DFT results

When an O atom (bonded to 1 In and 2 Ga; 3.24 Å from the defect) at an O vacancy holding one H (charge -1; as H on metal; the missing O was bonded to 2 In and 1 Zn; nearest metals In at 1.8 Å, In at 1.9 Å, Zn at 2.2 Å, Ga at 3.3 Å and Zn at 3.5 Å) in amorphous InGaZnO4 quenched at 3 K/ps is calculated with r2SCAN (remark: such values missed their lab check; a learned potential made the glass; it may ionize in a larger cell; metals trap two of the electrons, and in HSE06 such forms are almost never as stable as charge +1), the quadrupole coupling C_Q of ¹⁷O is 5.18 MHz and the field-gradient asymmetry η is 0.63.